Calculated properties

compound & space group & case & theory & quadrupole coupling eQVzz/h of ⁷⁵As [MHz] & field-gradient asymmetry η & net spin on the atom (in its Voronoi cell) [electrons] & net s spin on the atom (in its PAW sphere) [electrons] & net p spin on the atom (in its PAW sphere) [electrons] \\
\hline
zinc-blende gallium arsenide & F$\bar{4}$3m, cubic & interstitial C atom, charge +1, spin 1/2, about C2v symmetry, nucleus: As with 4 Ga at 2.43 to 2.46 Å, 5.55 Å from the atom with the most spin, mean of 4 alike & HSE06 hybrid DFT & 6.53 & 0.76 & 0.012 & 0.001 & 0.006 \\